Computed values

Calculations on GeO2 (I4/m) with rigid-ion Morse (force field) (remark: doubtful: it includes the strain energy of another functional's geometry) yield an energy relative to the rutile phase of 297.2 meV atom⁻¹.